DFT results

## La2(CN2)NBr in Cmmm
DFT-r2SCAN results
principal component of the electric field gradient at the carbon site: -3.99 ×10²¹ V/m²
(Vxx − Vyy)/Vzz at the C site: 0.04
principal component of the electric field gradient at the bromine site: 2.19 ×10²¹ V/m²
(Vxx − Vyy)/Vzz at the Br site: 0.06
modulus of the bromine nuclear quadrupole coupling e²Qq/h: 16.4 MHz
highest Br NQR frequency: 8.19 MHz

## Gd5Lu3O12 in I212121, No. 24
r2SCAN shifted to the HSE06 gap results
long-wavelength index of refraction: 1.95
high-frequency dielectric constant: 3.81
real part of the complex refractive index at 589 nm: 1.98
birefringence Δn at long wavelengths: 0.002
double refraction for 589 nm light: 0.002
Vd: 43

## Li15Au4 in I-43d
DFT-r2SCAN results
L*: 93
CIELAB a* (+ red, − green): -1
colour coordinate b*: -4
CIELAB chroma C*: 4

## chalcopyrite BeSnAs2 in I-42d
DFT-r2SCAN results
average volume of beryllium atoms by Bader partitioning: 2.7 Å³
average volume of tin atoms by Bader partitioning: 23.9 Å³
average volume of arsenic atoms by Bader partitioning: 31.2 Å³

## C7H12O2 in P21, No. 4
r2SCAN+rVV10 results
E_f: -0.32 eV atom⁻¹

## Sc8CP3Te3 in R-3m, No. 166
DFT-r2SCAN results
real relative permittivity (n² − k²) at 633 nm: 7.1
dielectric loss factor ε″ at 633 nm wavelength: 6.3

## Ti4C3S in P63/mmc, No. 194
DFT-r2SCAN results
E_f: -1.19 eV atom⁻¹

## Nb6InAl in Pm-3
DFT-r2SCAN results
real relative permittivity (n² − k²) at 633 nm: -2.9
dielectric loss factor ε″ at 633 nm wavelength: 26